First-principles data

According to r2SCAN, an isolated Si impurity in Mn (space group I-43m, cubic) (remark: it replaces Mn) has a solution enthalpy referenced to the pure solute element of -1.01 eV and a ΔV on adding the solute of -4.6 Å³ per solute atom.